At the r²SCAN on HSE06 geometries level, As_Si–N_O in alpha-quartz SiO2 (#154) (charge -1, spin 1/2, about C1 symmetry, nucleus: O with 1 Si at 1.61 Å and 1 As at 1.80 Å, 1.8 Å from the atom with the most spin) (remark: this charge is never the stable one; in a test radical the isotropic part was over 25% off the all-electron value) shows an isotropic ¹⁷O hyperfine coupling a of -59.8 MHz and an axial ¹⁷O hyperfine coupling b (A∥ = a + 2b) of -4.40 MHz.
At the r²SCAN on r²SCAN+rVV10 geometries level, the reaction Si-CH3 + NH3 → Si-NH2 + CH4 of one molecule with one Si-CH3 bond in amorphous hydrogenated silicon carbide (a-SiC:H) containing 42 at.% hydrogen (Si40C44H60 model) (one site picked for a low TS, d(Si–C) = 1.85 Å, CN(attacked Si) = 4 C, CN(leaving C) = 3 H + 1 Si, angles to the bond at C = 105°, 111°, 116°) (remark: not checked against measurements; the glass is a bond-switching model) shows an energy of the molecule beside the bond before it reacts (relative to the free gas and the empty glass) of 0.05 eV.
At the GGA-PBEsol level, rutile TiO2 with 1 Be for Ti and 1 O vacancy in 8 formula units (lowest arrangement found, stress-free, space group P1, the ideal rutile cell's axes a ≤ b, single domain at 0 K and fixed strain) (remark: the same calculation in r2SCAN+rVV10 missed its lab check; the cell is polar, so this may be a frozen ferroelectric's response; undoped rutile TiO2 comes out much too soft) shows a permittivity between fields of ±1 MV/cm (along c) of 59.4, a polarization induced by 1 MV/cm (along c, in the stiffer sense) of 5.12 μC/cm², an energy density stored at 1 MV/cm (along c, in the stiffer sense) of 2.53 J/cm³, a polarization induced by 1 MV/cm (along c, in the softer sense) of 5.23 μC/cm² and an energy density stored at 1 MV/cm (along c, in the softer sense) of 2.60 J/cm³.
According to PBEsol ΔSCF on r²SCAN+rVV10 geometries, a C atom (bonded to O and Ru, and to 2 Mo of the surface) of intact adsorbed RuCpEt(CO)2 on bare Mo(110) (coverage 0.89 per nm²) (remark: its lab check passed, but had no case like this) has a core-level C 1s binding energy (from the Fermi level, calibrated to one measured line) of 284.94 eV.
At the HSE06 ΔSCF on r²SCAN+rVV10 geometries level, an N atom (bonded to H and C) of gaseous isocyanic acid (HNCO) (free molecule) shows a core-level N 1s binding energy (from the vacuum level, calibrated to one measured line) of 406.45 eV and a core-level N 1s binding-energy shift (relative to N bonded to 3 H in gaseous NH3) of 0.93 eV.
According to optB88-vdW//rev-vdW-DF2, the reaction W(cyclo[CCHCHCHCHCH])* → W* + cyclo[CCHCHCHCHCH]* on Si-terminated tetragonal WSi2(112) (remark: the same calculation in rev-vdW-DF2 missed its lab check; only an estimate, as no saddle converged) has an activation barrier from the adsorbed reactant of 1.72 eV.
According to harmonic transition-state theory on r²SCAN+rVV10//rev-vdW-DF2, the formation of MoNCl2* and Cl* from MoNCl3* on the Mo/N-terminated β-Mo2N(001) slab (remark: the same calculation in rev-vdW-DF2 missed its lab check on barriers) has a log10 of the forward rate constant in s⁻¹ (200 °C) of 10.9, a log10 of the forward rate constant in s⁻¹ (300 °C) of 11.2, a log10 of the forward rate constant in s⁻¹ (400 °C) of 11.5 and a log10 of the backward rate constant in s⁻¹ (300 °C, per site at unit coverages) of 12.3.
According to LAK on r²SCAN geometries, an O atom (neighbours Ga at 1.89 Å (which has 5 O), In at 2.07 Å (5 O), In at 2.19 Å (5 O); 2.36 Å from the defect) at an O vacancy (charge +1; the missing O was bonded to 1 In and 2 Ga; nearest metals Ga at 1.8 Å, Ga at 1.9 Å, In at 2.0 Å, Ga at 3.0 Å and Ga at 3.3 Å) in amorphous In-Ga-O with In:Ga = 1:2 (remark: not checked against measurements; a learned potential made the glass; this form is never the stable one in HSE06) has an isotropic ¹⁷O hyperfine coupling of -87.0 MHz, a principal ¹⁷O hyperfine value (smallest in size) of -75.0 MHz, a principal ¹⁷O hyperfine value (middle in size) of -76.0 MHz and a principal ¹⁷O hyperfine value (largest in size) of -110 MHz.
At the PBEsol + Landauer transport level, Co at the (20-21)[1-210] symmetric tilt grain boundary in hcp Ru (substituting for Ru, 1.39 solute atoms per nm²) (remark: the same calculation in r2SCAN missed its lab check on pure metals' clean boundaries; what a magnetic solute adds depends strongly on the functional; the functionals differ on the solute's moment; may not be converged; its magnetic state is unsure) shows a specific resistance of one spin channel alone (spin up) of 0.975 fΩ m² and a specific resistance of one spin channel alone (spin down) of 0.975 fΩ m².
According to r²SCAN, N on O's site in amorphous In-Ga-Zn oxide (In:Ga:Zn = 1:3:2) (at an O site originally bonded to Ga at 1.79 Å, Zn at 1.94 Å, Zn at 2.10 Å, In at 2.41 Å) (remark: a learned potential made the glass; not checked against measurements, and a related check on crystals missed; one site in one model; includes a lasting rearrangement of the glass) has a transition level above valence band (+1/-1) of 0.93 eV.
According to LAK on r²SCAN geometries, an O atom (neighbours Ga at 1.90 Å (which has 4 O), In at 2.12 Å (5 O), In at 2.30 Å (5 O), In at 2.59 Å (6 O); 3.93 Å from the defect) at an O vacancy (charge +2; the missing O was bonded to 1 In, 1 Ga and 1 Zn; nearest metals In at 2.2 Å, Ga at 2.4 Å, Zn at 2.7 Å, Zn at 2.8 Å and In at 3.2 Å) in amorphous form of InGaZnO4 (remark: such values missed their lab check; a learned potential made the glass; the sign means little, as η is near 1) has a quadrupole coupling C_Q of ¹⁷O of 3.41 MHz and a field-gradient asymmetry η of 0.92.
At the harmonic transition-state theory on rev-vdW-DF2 level, the reaction Rh(acac)(cod)* → Rh(cod)* + acac* on Rh(111) precovered with 10.2 H per nm² (1.57 nm² cell, acac: acetylacetonate, cod: 1,5-cyclooctadiene) (remark: this method missed its lab check on clean surfaces' barriers; DFT didn't follow the whole path; may be too fast, as any rise to the separated fragments isn't counted) shows a log10 of the forward rate constant in s⁻¹ (200 °C) of 9.7, a log10 of the forward rate constant in s⁻¹ (300 °C) of 10.3 and a log10 of the forward rate constant in s⁻¹ (400 °C) of 10.8.
According to ωB97M-V//ωB97X-D3(BJ), the gas-phase dissociation tBu-amd⁺ (rearranged) → (CH3)2CNC(CH3)NC(CH3)3 + CH3⁺ (parent molecule: the neutral radical of the N,N'-di-tert-butylacetamidinato ligand) (remark: not checked against measurements) has a dissociation energy at 0 K of 5.30 eV.
According to r²SCAN+rVV10, Ga_Zn substitutional defect at the 180° DW on (11-20) in wz-ZnO (armchair IDB, q = +1, 1 defect per 116 Å² of wall, rigid planar wall motion) (remark: not checked against measurements; uncorrected for its images' field, which can attract the wall) has a barrier for the wall to step through the defect (easier direction) of 1.019 eV, a barrier for the wall to step through the defect (harder direction) of 1.019 eV, a highest overall climb for the wall to pass the defect (easier direction) of 1.041 eV and a highest overall climb for the wall to pass the defect (harder direction) of 1.042 eV.
According to a mean-field microkinetic model on optB88-vdW//rev-vdW-DF2 (worse than guessing on published processes), thermally activated (plasma-free) ALD of MoSi2 on tetragonal MoSi2(112) with Si termination, half-cycles in the order MoF6, SiH4 (doses: 10 Pa for 2 s then 100 Pa for 10 s, with 5 s purges) (remark: this model missed its lab check; some by-products' volatility is assumed; saturation is unsure, as dense layers rebuild the surface; self-limited growth, off the film's composition; the amount may depend on the film's assumed reach) has a net Mo growth per cycle (300 °C) of 1.9 atoms/nm² and a net Si growth per cycle (300 °C) of 2.0 atoms/nm².
According to r²SCAN+rVV10, the reaction SiH3CH3(g) → SiH2CH3* + H* (dissociative adsorption) at the two atoms of one dimer (bare Si and bare Si) on clean Si(001)-2×1 with −3.0% in-plane biaxial strain (surface cell area 2.22 nm²) has a length of the new Si-Si bond in the product of 2.34 Å and a length of the new H-Si bond in the product of 1.49 Å.